Calculated properties

crystal  symmetry  theory  result
AcNaI4  C2/m  r2SCAN+rVV10  m*_DOS,h 2.4 m_0; valence-band effective DOS at 300 K 9.4e+19 per cm³; energy spacing of the two uppermost valence bands 0.27 eV
PbBaO2  P21/c  DFT (r2SCAN)  electron effective mass along a direction 4° from [001] 0.30 m_0; me* along b 0.32 m_0; effective mass of electrons at an angle of 4° to the normal of the (100) plane 3.5 m_0
In2ScTlF6  R-3  DFT (r2SCAN)  Vzz(Tl) -4.93 ×10²¹ V/m²; Tl-site field-gradient asymmetry parameter 0.00; Vzz(Sc) -3.17 ×10²¹ V/m²; Sc-site field-gradient asymmetry parameter 0.00; Sc quadrupolar coupling constant CQ (absolute value) 16.9 MHz; highest-frequency Sc NQR line 3.62 MHz
In7Cu5Ca  Imm2  DFT (r2SCAN)  mean atomic volume 18.8 A^3/atom
Nb2O5  C2  DFT (r2SCAN)  average Bader volume of Nb 9.9 Å3; average Bader volume of O 11.9 Å3
KLiMoO4·H2O  Pbca  DFT (r2SCAN)  energy spacing of the two uppermost valence bands 0.00 eV
epsilon-NiIn  P6/mmm  DFT (r2SCAN)  unscreened free-carrier plasma energy ħω_p 5.17 eV; lowest unscreened intraband plasma energy over electric-field directions 3.00 eV; lowest volume plasmon energy Ep 12.22 eV; −ε1/ε2 at 633 nm 0.34; solar energy absorption of an opaque layer 38 %; light transmittance τv of a 10 nm layer 33 %
weberite-type NbPr3O7  -  r2SCAN shifted to the HSE06 gap  refractive index n (λ → ∞) 2.10; high-frequency dielectric constant ε∞ 4.40; refractive index at 589 nm 2.15; birefringence Δn at long wavelengths 0.034; 589 nm birefringence 0.038; Abbe no. 30
PrV2O9I  Pbcm  DFT (r2SCAN)  mean atoms-in-molecules (AIM) charge on Pr 2.38 e; mean atoms-in-molecules (AIM) charge on V 2.30 e; mean atoms-in-molecules (AIM) charge on I 2.75 e; mean atoms-in-molecules (AIM) charge on O -1.08 e
Fe3Pd12Au  P4/mmm  DFT (r2SCAN)  occupation n_3d per Fe atom 6.3; Fe 3d-band center vs. EF (occupied states) -4.06 eV; occupation n_4d per Pd atom 9.3; Pd 4d-band center vs. EF (occupied states) -2.82 eV; occupation n_5d per Au atom 9.7; Au 5d-band center vs. EF (occupied states) -4.14 eV
Ba3LaAu2Ga6  P6/mmm  DFT (r2SCAN)  mean atomic volume 27.5 A^3/atom
Ca3NiSi2  Pnma  DFT (r2SCAN)  mean atoms-in-molecules (AIM) charge on Ca 1.34 e; mean atoms-in-molecules (AIM) charge on Ni -0.93 e; mean atoms-in-molecules (AIM) charge on Si -1.55 e
CsTe2O6  R-3m  DFT (r2SCAN)  bulk modulus B0 116 GPa
Cs5SiP3  Pnma  r2SCAN+rVV10  theoretical Eg (direct) 1.32 eV
PuNi3-type Fe3Gd  R-3m  DFT (r2SCAN)  density of states at the Fermi level 0.69 per eV per atom
HfTl2I6  R-3  r2SCAN+rVV10  heat of formation -0.91 eV/atom
Li2CoSnS4  Pc  DFT (r2SCAN)  magnitude of ms(Co) with SOC 2.36 μB
Mg2Li2Si4O11  P-1  DFT (r2SCAN)  hole mass along an axis tilted 12° from [101] 8.9 m_0; hole mass along an axis tilted 15° from [11−1] 20 m_0; hole mass mh at 21° off the b-axis 28 m_0
ZnCu2Ta  P4/mmm  DFT (r2SCAN)  R(450 nm) 36 %; R(550 nm) 41 %; R(633 nm) 58 %; R(650 nm) 62 %
cadmium iodide (CdI2)  R-3m  r2SCAN+rVV10  energy spacing of the two uppermost valence bands 0.00 eV
SnCrZnS4  Imma  DFT (r2SCAN)  mean atoms-in-molecules (AIM) charge on Zn 0.98 e; mean atoms-in-molecules (AIM) charge on Cr 1.38 e; mean atoms-in-molecules (AIM) charge on Sn 1.48 e; mean atoms-in-molecules (AIM) charge on S -0.96 e
ZrSc2K2Te6  C2/m  r2SCAN+rVV10  mean atomic volume 34.0 A^3/atom
C6H4CuN2O10  C2/c  r2SCAN+rVV10  magnetization 0.053 T
IrIn6Se2S  P1  r2SCAN+rVV10  elastic stiffness constant C11 48.1 GPa; elastic stiffness constant C12 29.0 GPa; elastic stiffness constant C13 28.9 GPa; elastic stiffness constant C22 74.8 GPa; elastic stiffness constant C23 43.4 GPa; elastic stiffness constant C33 74.2 GPa